First-principles data

## NiAl₇ (space group I4/mmm, no. 139), Ga dopant on an Al site (next to 12 Al), 3.57% Ga doping
PBEsol results
density of states within about 0.4 eV of the Fermi energy: 0.347 states/eV per atom

## ordered W₀.₅Mo₀.₅SeTe (space group P3m1, no. 156)
HSE06 results
theoretical largest gap near EF: 1.158 eV
theoretical energy gap between occupied and unoccupied states: 1.158 eV

## In₄Sn (space group C2/m, no. 12)
PET-OMAD-S (machine-learned potential) results
volume per atom: 25.8 Å3/atom

## PtPBr (space group P3m1, no. 156), 2D sheet, 3 ML
LDA results
electron affinity: 4.91 eV